[r2SCAN] Y-Ru-Ag compound Y4RuAg (F-43m): absorption of a small sphere in water (400 to 700 nm) = 14 μm²/μm³, absorption of a small sphere in water (700 to 1350 nm) = 5.2 μm²/μm³
[r2SCAN+rVV10] TlHgBr3 (thallium mercury bromide) (P21/m): electrons per atom (filled shells, Tl 6s) = 2.0, band centre from the valence band top (filled shells, Tl 6s) = -3.33 eV, electrons per atom (filled shells, Tl 6p) = 0.8, electrons per atom (filled shells, Hg 5d) = 9.9, band centre from the valence band top (filled shells, Hg 5d) = -5.88 eV, electrons per atom (filled shells, Br 4p) = 5.5
[r2SCAN] Y2Cr3Si4 (yttrium chromium silicide) (P21/c): nearest neighbours (Si–Si) = 2.51 Å, nearest neighbours (Cr–Si) = 2.54 Å, nearest neighbours (Y–Si) = 2.83 Å
[r2SCAN] Sc2ZnGa2 (C2/m): shear modulus = 59.2 GPa, Young's modulus = 145 GPa, Poisson ratio = 0.23, density = 5.33 g/cm³, hydrostatic bulk modulus = 88.6 GPa, universal anisotropy index = 0.12